LDA (VWN) predicts that Rh substituting for In in L12 Pt3In (Pm-3m) (1 in 8) has a near-Fermi-level density of states (DOS, window half-width ≈ 0.4 eV) of 0.872 states/eV per atom.

LDA gives Nb_Cu in Cu₂ZnGeTe₄ (I4̄2m) (site fraction 1/8) (remark: doubtful: the moment doesn't fit the electron count, so bands are partly filled on this k-mesh) a net magnetic moment of the simulation cell (spin only) of 0.572 μ_B and a max. atomic spin moment ms of 0.324 μ_B.

HSE12 gives the (1 0 0) surface of KNa₂P (Pmmn) (film thickness 4.9 Å) an EA of 1.99 eV.

r2SCAN gives the (0 0 1) surface of NaMoF₆ (Fm3̄m) (film thickness 12.5 Å) (remark: doubtful: the run may have ended in a false, metastable or unconverged electronic or spin state) a surface energy per unit area of 0.01 J/m2.

r2SCAN gives Hf2MnO3 (P-62c) a formation energy per atom of -2.42 eV/atom.

r2SCAN predicts that Zr_Ta in TaAl₂ (Pnma) (site fraction 1/8) has an a of 5.680 Å, a b-axis lattice constant of 3.856 Å, a c-axis length of 8.901 Å, a ⟨dNN⟩ (dopant site, 12-fold coordination) of 2.889 Å and a volumetric strain based on volume per atom of 1.540 %.

LDA predicts that the (0 0 1) surface of V (Pm3̄n) (film thickness 4.1 Å) has a near-Fermi-level density of states (DOS, window half-width ≈ 0.2 eV) of 1.926 states/eV per atom.

GW (G0W0@PBE) predicts that CsInBr₂ (C2/c) has a calculated energy band gap of 3.90 eV.